Simulation summary

ωB97X-D3(BJ) gives gaseous TiH2Cl⁻ (triplet, anion of: chlorodihydridotitanium) a ZPE of 0.256 eV.